{"formula": "monoclinic ScSi4B18C", "sg": "C2/m, No. 12", "xc": "DFT-r2SCAN", "distance to the next valence band [eV]": 0.00}
{"formula": "LiIr(SO4)2", "sg": "C2/m", "xc": "DFT-r2SCAN", "distance to the next valence band [eV]": 0.19}
{"formula": "zircon-type SmVO4", "xc": "DFT-r2SCAN", "distance to the next valence band [eV]": 0.02}
{"formula": "monoclinic Zn4O(AsO4)2", "sg": "P21/c, No. 14", "xc": "DFT-r2SCAN", "distance to the next valence band [eV]": 0.00}
{"formula": "tetragonal Na3VS4", "sg": "P-421c, No. 114", "xc": "DFT-r2SCAN", "distance to the next valence band [eV]": 0.00}
{"formula": "trigonal RbUTaS6", "sg": "P312, No. 149", "xc": "r2SCAN+rVV10", "distance to the next valence band [eV]": 0.30}
{"formula": "orthorhombic NaTaSb2O8", "sg": "Cmmm, No. 65", "xc": "DFT-r2SCAN", "distance to the next valence band [eV]": 0.43}
{"formula": "hexagonal Na6WP4", "sg": "P63mc, No. 186", "xc": "DFT-r2SCAN", "distance to the next valence band [eV]": 0.00}
{"formula": "Ba5O4(OH)2", "sg": "P-3m1", "xc": "r2SCAN+rVV10", "distance to the next valence band [eV]": 0.15}
{"formula": "cubic NaPrTe2", "sg": "Fd-3m, No. 227", "xc": "r2SCAN+rVV10", "distance to the next valence band [eV]": 0.00}
{"formula": "tetragonal Ag4GeO5", "sg": "I4, No. 79", "xc": "DFT-r2SCAN", "distance to the next valence band [eV]": 0.00}
{"formula": "orthorhombic RaSi6N8", "sg": "Imm2, No. 44", "xc": "DFT-r2SCAN", "distance to the next valence band [eV]": 0.41}